Simulation summary

compound  space group  system  functional  remark  result
MnFeCo2  P4mm  +1% uniaxial strain along [100], other dimensions held  DFT-PBEsol  doubtful  DOS near E_F (about ±0.2 eV) 1.467 states/eV per atom; Fermi-surface average of v_F 2.592 10⁵ m/s; degree of spin polarisation around E_F -17.33 %; largest local magnetic moment (spin contribution) 1.662 μ_B; E_strain 0.959 meV per atom; σ (uniaxial, tension positive) 3.334 GPa
ScTaGa2As2  F222  +0.5% biaxial strain in the (100) plane  DFT-PBEsol  -  DOS near E_F (about ±0.2 eV) 0.397 states/eV per atom; E_strain 0.665 meV per atom; ⟨σ_∥⟩ (tension positive) 1.320 GPa
Ti2PtNiSi4  Pm  -  DFT-PBE  -  DOS near E_F (about ±0.2 eV) 0.373 states/eV per atom
InBN2  P-6m2  on the lattice of GaBN2  rSCAN  -  DOS near E_F (about ±0.2 eV) 0.300 states/eV per atom; Fermi-surface average of v_F 3.000 10⁵ m/s